{"compound": "B2 NiAl", "space_group": "Pm-3m", "system": "r2SCAN structure", "method": "HSE06 + Boltzmann transport with a constant mean free path", "remark": "not checked against measurements", "orbital magnetoresistance with the field perpendicular to the current (three-axis average, field × mean free path = 100 T nm) [%]": 0.45, "orbital magnetoresistance with the field perpendicular to the current (three-axis average, field × mean free path = 1000 T nm) [%]": 12, "relative resistivity change from orbital motion in a longitudinal magnetic field, averaged over three axes at Bℓ = 100 T nm [%]": 0.11, "relative resistivity change from orbital motion in a longitudinal magnetic field, averaged over three axes at Bℓ = 1000 T nm [%]": 5.0}
{"compound": "amorphous Ga₂O₃", "system": "Ga atom (with a share of the trapped electrons; neighbours O at 1.87, 1.90 and 1.94 Å; nearest metal Ga at 2.39 Å; 4.55 Å from the defect) at interstitial H (charge -1; as a hydroxyl; nearest metals Ga at 2.5 Å, Ga at 2.5 Å, Ga at 2.8 Å, Ga at 3.0 Å and Ga at 3.0 Å)", "method": "r2SCAN", "remark": "not checked against measurements; a learned potential made the glass; metals trap two of the electrons, and in HSE06 such forms are almost never as stable as charge +1; includes a lasting rearrangement of the glass; without the cell's charged background, about 0.2 eV higher per unit of positive charge; with the core hole its sign may differ", "ΔE_B(Ga 1s, initial state) with respect to the pristine-film Ga average [eV]": 0.07, "initial-state ΔBE(Ga 1s) vs. the same atom without the defect [eV]": -0.43}
{"compound": "bond scission in Si₂H₆* yielding SiH₃SiH₂* + H* on Si-terminated CoSi₂(111) after adsorption of an additional 16.1 Si atoms nm⁻²", "system": "lateral cell area: 1.12 nm²", "method": "harmonic transition-state theory on optB88-vdW//rev-vdW-DF2", "remark": "the same calculation in rev-vdW-DF2 missed its lab check on clean surfaces' barriers", "200 °C forward rate constant, log10(k/s⁻¹)": 6.2, "300 °C forward rate constant, log10(k/s⁻¹)": 7.3, "400 °C forward rate constant, log10(k/s⁻¹)": 8.0, "log10 of the reverse rate coefficient in s⁻¹ per surface site at 300 °C, for unit coverages of the reacting species": 0.0, "log10 γ at 300 °C, γ = reaction probability per gas-surface collision": -4.4}
{"compound": "amorphous mixed oxide of indium, gallium and zinc in the atomic proportions 2:2:1", "system": "O atom (bonded to 1 In and 2 Ga; 3.85 Å from the defect) at interstitial H (charge +1; as a hydroxyl; nearest metals Zn at 2.5 Å, Zn at 2.7 Å, Ga at 2.8 Å, In at 2.8 Å and In at 2.9 Å)", "method": "HSE06 on r²SCAN geometries", "remark": "such values missed their lab check; a learned potential made the glass", "¹⁷O C_Q [MHz]": 5.35}
{"compound": "free pair of neutral xenon and cesium atoms", "system": "energetically most favorable electronic state identified", "method": "scalar-relativistic r²SCAN", "ε_HOMO(R = 1.4 Å) [eV]": -2.72, "ε_HOMO(R = 1.5 Å) [eV]": -2.73, "ε_HOMO(R = 1.6 Å) [eV]": -2.77, "ε_HOMO(R = 1.8 Å) [eV]": -2.91, "ε_HOMO(R = 2 Å) [eV]": -2.51, "ε_HOMO(R = 2.2 Å) [eV]": -2.31}
{"compound": "amorphous ternary oxide containing indium and gallium in a mole ratio of 1 to 1", "system": "O atom (of a hydroxyl; neighbours In at 2.13 Å (which has 6 O), In at 2.13 Å (5 O); H at 0.982 Å; 0.98 Å from the defect) at interstitial H (charge +1; as a hydroxyl; nearest metals Ga at 2.4 Å, In at 2.7 Å, In at 2.8 Å, Ga at 3.1 Å and Ga at 3.3 Å), broadening of 1 eV, energy axis shifted so the ZnO peak matches experiment", "method": "LAK with a full core hole on r²SCAN geometries", "remark": "not checked against measurements; a learned potential made the glass", "O K-edge absorption intensity at the top of peak 1 of 3 (as a cross section) [Mb]": 0.89, "peak absorption cross section at the oxygen K edge (2nd peak out of 3) [Mb]": 0.90, "maximum cross-section of the 3rd of 3 peaks in the O K-edge absorption spectrum [Mb]": 1.11}
{"compound": "the aqueous cleavage of the Ge-H bond of Ge(OH)3-H by HF2⁻", "system": "3 further explicit waters, etchant at 1 mol/L, associative path", "method": "LC-ωPBE-D3(BJ)/SMD//B3LYP-D4", "remark": "this method missed its lab check", "free energy of the pre-reaction complex with respect to the isolated reactants at 25 °C [kJ mol⁻¹]": 16.7, "Gibbs free energy of the first transition state (Ge-F bond formation) relative to the separated reactants at 25 °C [kJ mol⁻¹]": 40.7, "G_rel of the intermediate (adduct, 25 °C, separated reactants as reference) [kJ mol⁻¹]": 34.3, "free energy of the second transition state (Ge–H bond breaking and hydrogen transfer) with respect to the isolated reactants at 25 °C [kJ mol⁻¹]": 121.6, "Gibbs free energy of the product complex relative to the separated reactants at 25 °C [kJ mol⁻¹]": -19.8}
{"compound": "interstitial O at the Σ11 (113)[1-10] symmetric tilt grain boundary in L12 Al3Sc", "system": "1.81 solute atoms per nm²", "method": "PBEsol + Landauer transport", "remark": "the same calculation in r2SCAN missed its lab check on pure metals' clean boundaries; may not be converged", "solute-induced increase in specific grain boundary resistance [fΩ m²]": -0.030, "area-specific resistance [fΩ m²]": 1.68, "mean electron reflectivity [%]": 49.1, "ballistic Landauer conductance per unit area [×10¹⁵ S/m²]": 0.2926}
{"compound": "gaseous SiMeCl2", "system": "name: dichloro(methyl)silicon", "method": "ωB97M-V without VV10//ωB97X-D3(BJ)", "magnitude of the dipole moment [D]": 1.99}
{"compound": "gas-phase ion-pair formation e⁻ + Te(vinyl)Cl → TeCl⁻ + C2H3⁺ + e⁻", "method": "ωB97M-V//ωB97X-D3(BJ)", "remark": "not checked against measurements", "thermodynamic threshold energy at 0 K [eV]": 8.73}
{"compound": "amorphous Si₃N₄ with 4.3×10¹⁴ cm⁻² NH₂ and 4.3×10¹⁴ cm⁻² NH", "system": "inhibitor layer of hexafluoroacetylacetone (enol) (bound by Hhfac + NH2* → C5HO2F6* + NH3), slab cell with a surface area of 1.16 nm²", "method": "HSE06-D3(BJ)//r²SCAN+rVV10", "remark": "r2SCAN+rVV10 missed its lab check on layers' densities and losses; one patch of a glass that a learned potential made; the slab has a lower form", "number of molecules per unit area at saturation (until sites run out or further molecules gain over 0.5 eV less than the first) [molecules per nm²]": 1.7}
{"compound": "C₂H₄ adsorbed on the nitrogen-terminated (101̄1) face of epsilon-phase TaN", "method": "rev-vdW-DF2", "ΔE_ZPE upon adsorption [eV]": 0.02, "net Bader charge of the adsorbate [e]": -0.76, "change in work function due to adsorption of one adsorbate per 1.12 nm² [eV]": 0.00, "maximum harmonic vibrational wavenumber of the adsorbate [1/cm]": 3043}
{"compound": "RuSi", "space_group": "Pm3̄m", "system": "boron hopping between interstitial positions", "method": "r²SCAN+rVV10 + harmonic transition-state theory on rescaled r²SCAN geometries and vibrations", "remark": "not checked against measurements; most of the impurity would be trapped at vacancies, so a measured diffusivity would be lower", "log₁₀ D (D in m²/s) at 100 °C": -28.1, "log₁₀ D (D in m²/s) at 400 °C": -18.3, "log₁₀ D (D in m²/s) at 800 °C": -13.7, "diffusion E_a (local Arrhenius slope, 400 °C) [eV]": 1.64, "log10 of the diffusion pre-exponential factor D_0 (m²/s) at 400 °C": -6.0}
{"compound": "zinc-blende AlP", "space_group": "F4̄3m", "system": "Sb_Al, charge state +2", "method": "r2SCAN", "onsite force constant Φ_ii of the antimony atom along any direction [eV/Å²]": 13.5}
{"compound": "the gas-phase reaction FeCp(SiH3)(CO)2 → FeCp(SiH3)(CO) + CO", "method": "PBE0-D3(BJ)", "initial-state Fe-C bond length for the ligand that is lost [Å]": 1.738, "cumulative Wiberg-Mayer bond order of the leaving ligand to the remaining fragment": 0.96, "relaxed bond stiffness (inverse compliance) of the bond being cleaved [N/m]": 360, "Bader fragment charge of the leaving ligand before dissociation [e]": -0.21, "electronic dissociation energy to unrelaxed fragments [kJ mol⁻¹]": 221}
{"compound": "amorphous HfO₂ with 6.7 OH/nm²", "system": "reaction O-H* + HfI4 → O-HfI3* + HI at a full inhibitor layer of (dimethylamino)trimethylsilane (bound by SiMe3(NMe2) + H* → SiC3H9* + C2H7N; 2.5 per nm²), less one molecule per cell,, slab cell with a surface area of 1.19 nm²", "method": "optB88-vdW//r²SCAN+rVV10", "remark": "not checked against measurements; a higher saddle may lie on the way; a lower path may exist; one patch of a glass that a learned potential made; the top may be a constrained point on the way into the layer", "E_TS − E(separated reactants) [eV]": -0.68, "TS energy on the inhibited surface relative to that on the uninhibited surface, each at its best site [eV]": 1.30}
{"compound": "3C-SiC", "system": "Feᵢ, net charge +2 per defect, number density 1 x 10^20/cm^3, scattering by free charge carriers excluded", "method": "PBEsol (partly with r²SCAN force constants) + T-matrix and Boltzmann transport", "remark": "the same calculation in r2SCAN missed its lab check on dopants that give free carriers; the defect's scattering is probably a little low", "mean defect scattering rate of 2 THz phonons [ns⁻¹]": 0.36, "mean defect scattering rate of 3 THz phonons [ns⁻¹]": 2.1, "mean defect scattering rate of 4 THz phonons [ns⁻¹]": 7.7, "mean defect scattering rate of 6 THz phonons [ns⁻¹]": 41, "mean defect scattering rate of 8 THz phonons [ns⁻¹]": 110, "mean defect scattering rate of 12 THz phonons [ns⁻¹]": 130}
{"compound": "scandium and tantalum co-doped ZrO₂, antipolar orthorhombic phase (Pbca), at 12.5% and 12.5% of cation sites, respectively", "system": "fully relaxed Zr₂₄Sc₄Ta₄O₆₄ supercell, one special quasi-random structure", "method": "LDA", "remark": "not checked against measurements", "calculated band gap (counting any defect levels) [eV]": 3.50}
{"compound": "tBuOH adsorbed on bare Mo(110)", "system": "intact molecule, surface coverage 0.89 nm^-2", "method": "r²SCAN+rVV10", "deformation energy of the substrate [eV]": 0.09, "ΔE_def of the adsorbate [eV]": 0.11, "ΔE_int of the deformed adsorbate and slab [eV]": -1.41, "nonlocal dispersion contribution to the adsorption energy [eV]": -0.47}
{"compound": "Co_6/TiN(100) (clean surface)", "system": "adsorption only, no surface reaction", "method": "RPBE", "remark": "the same calculation in r2SCAN+rVV10 missed its lab check", "energy of the heaped or upright form less the flat-lying form [eV]": -1.02}
{"compound": "gas-phase reaction ZrCl3 → ZrCl2 + Cl", "method": "PBE0-D3(BJ)", "initial-state Zr-Cl bond length for the ligand that is lost [Å]": 2.327, "cumulative Wiberg-Mayer bond order of the leaving ligand to the remaining fragment": 1.03, "relaxed bond stiffness (inverse compliance) of the bond being cleaved [N/m]": 235, "Bader fragment charge of the leaving ligand before dissociation [e]": -0.64, "electronic dissociation energy to unrelaxed fragments [kJ mol⁻¹]": 518}
{"compound": "aqueous conversion of [Ce(OH)3(H2O)4]⁺ (pentagonal bipyramidal, singlet) to [Ce(OH)3(H2O)3]⁺ (octahedral, singlet)", "system": "balancing H2O in the liquid state", "method": "LC-ωPBE-D3(BJ)/SMD//B3LYP-D4 with no outer waters", "remark": "not checked against measurements", "standard Gibbs energy change (ΔG°, 25 °C) [kJ mol⁻¹]": -6.0}
{"compound": "gas-phase fragmentation of precursor ion HC₃N⁺ to product ion C₂H⁺ and neutral CN", "system": "parent molecule: cyanoacetylene", "method": "ωB97M-V//ωB97X-D3(BJ)", "remark": "not checked against measurements", "dissociation energy D_0 [eV]": 6.95}
{"compound": "clean amorphous InGaZnO₄", "system": "surface Ga atom (bonded to 3 O, and to Cl of the adsorbate; 1.1 Å below the adsorbate-free surface's top heavy atom) beside reacted SiCl4 (split into Cl3Si (on O and Zn) and Cl (on Ga)), adsorbed at a surface density of 0.86 × 10¹⁴ per cm²", "method": "PBEsol ΔSCF on r²SCAN+rVV10 geometries", "remark": "its lab check passed, but had no case like this; one small patch, and a learned potential made the glass; its calibration, in a metal, may not carry over; other products may be lower", "Ga 2p3/2 core ionization energy (relative to the vacuum level of the surface with no adsorbate, calibrated using one experimental peak) [eV]": 1123.45}